DFT results

At the DFT (PBEsol) level, Heusler Ru₂TaGa in Fm3̄m shows a theoretical band-gap energy of 0.00 eV. According to r2SCAN+rVV10, Sn₃(BO₃)₂ in R3̄c has an E_f of -1.79 eV/atom. At the a calculation of effective masses (r2SCAN on HSE06+D3's structure, without spin-orbit coupling) level, InSeCl in R3m shows a smallest principal effective mass of holes of 0.71 m_0, a vertical energy spacing from the valence band edge to the next band below of 0.00 eV, a minimum interband spacing to the next-higher band over near-edge electron states of 2.90 eV and a closest approach in energy of the top valence band to the next lower band around the VBM of 0.00 eV. At the r2SCAN meta-GGA level, TaNbB₄ in Cmcm shows an E_f of -0.72 eV/atom. According to r2SCAN meta-GGA, Cs2AgBiBr6 in Fm-3m has an optical dielectric constant of 4.60. At the r2SCAN, Reuss's bound at 300 K level, cubic perovskite RbPaO₃ shows a Reuss bulk modulus K_R at 300 K (r2SCAN) of 140 GPa. When LaMg2 (Fd-3m) is measured, the density is 3.677 g/cm³. According to r2SCAN meta-GGA, LaMg2 in P63/mmc has a ρ of 3.66 g/cm³, an energy above the convex hull of competing phases of 13 meV/atom, an E_coh of 2.59 eV/atom and an electronic DOS g(E_F) of 0.96 per eV per atom. According to r2SCAN+rVV10, InSn₂Cl₅ in Aea2 has an E_f of -1.13 eV/atom. At the r2SCAN+rVV10 level, HfZrSeS₅ in Pm shows an electron DOS mass of 1.18 m_0, a CB to CB+1 separation ΔE at the CBM k-point of 0.66 eV, a DOS effective mass m_d* for holes of 2.56 m_0, a smallest principal effective mass of holes of 0.58 m_0, a vertical energy spacing from the valence band edge to the next band below of 0.37 eV and a minimum interband spacing to the next-higher band over near-edge electron states of 0.58 eV. According to the Bethe-Salpeter equation (on r2SCAN's bands), Rb₂P₂S₆ in Immm has a lowest singlet exciton binding energy from the Bethe–Salpeter equation of 0.841 eV, an energy offset ΔE of the lowest optically bright exciton from the lowest singlet state of 715 meV, a first bright exciton's total oscillator strength of 0.28 per nm³, an oscillator strength of the first bright exciton along its strongest polarization direction of 0.8 per nm³ and an exciton singlet–triplet splitting of 177.3 meV. At the HSE06 hybrid DFT level, K₂PtAs₂ in Cmcm shows a theoretical smallest direct gap of 0.86 eV. At the r2SCAN meta-GGA level, CsNb₉S₁₈ in P6̄m2 shows a V/N of 28.8 Å³/atom. At the HSE06 hybrid DFT level, Na₄Ti₄SnO₁₂ in P3 shows a theoretical smallest direct gap of 4.34 eV. At the r2SCAN+rVV10 level, RbNa₃(SO₄)₂ in P3̄m1 shows a net magnetic moment μ of 0.00 μ_B/atom. According to r2SCAN meta-GGA, ReSi₇ in P4̄3m has a maximum on-site magnetic moment of 0.56 Bohr magnetons, a magnetisation μ_0M of 0.07 T, a magnitude of the spin polarization at the Fermi level of 84 % and an energy of the lowest non-ferromagnetic order relative to the ferromagnetic state of 12 meV per magnetic atom. At the r2SCAN meta-GGA level, YPd₂Al in P6₃/mmc shows a minimum over directions of the r2SCAN phonon-limited resistivity ρ at 300 K of 14.33 μΩ-cm. According to HSE06 with spin-orbit coupling, Cd₂PI in Pmc2₁ has a HSE06 spin splitting at the conduction band minimum of 0.000 meV, a HSE06 band-gap energy (SOC included) of 2.20 eV, a proportion of spin along one axis at the top of the valence band (HSE06 functional) of 99 %, a VBM spin splitting (HSE06) of 0.000 meV, a Rashba spin-orbit coupling parameter at the bottom of the conduction band in HSE06 of 0.02 eV Å and a HSE06 valence-band-edge Rashba constant of 0.15 eV Å. At the r2SCAN meta-GGA level, KNa(N₃)₂ in Cmme shows a V/N of 14.4 Å³/atom. According to DD-r2SCANH with spin-orbit coupling, CdZn(SCN)₄ (cadmium zinc thiocyanate) in I4̄ has a theoretical band-gap energy of 6.13 eV. Measurements on LiBH4 (Pnma) find a formation enthalpy of -45 kcal/mol (298 K). At the rev-vdW-DF2 level, LiBH4 in F-43m shows an E_f of -0.28 eV/atom. At the HSE06 hybrid DFT level, MgZn(SeCN)₄ in P1 shows a theoretical smallest direct gap of 4.35 eV. According to r2SCAN, averaged at 300 K, SrBON in P2₁/c has a mean hole effective mass m_h* of 8.06 m_0. According to r2SCAN meta-GGA, RaBa in P-6m2 has a V/N of 69.6 Å³/atom. According to r2SCAN meta-GGA, KFeSe2 in C2/c has a V/N of 28.1 Å³/atom.